crystal, symmetry, theory, shear modulus (Hill average) [GPa], Young's modulus (Hill average) [GPa], elastic constant C11 [GPa], elastic constant C12 [GPa], elastic constant C13 [GPa], elastic constant C33 [GPa]
KZn4P2As, P4/mmm, MACE-MPA-0+D3(BJ) (machine-learned potential), 16.34, 44.01, 95.87, 22.34, 30.63, 74.13
LiGaSe₂, #115, PET-MAD-S 1.6 (machine-learned potential), 20.22, 51.95, 90.10, 10.02, 26.65, 57.53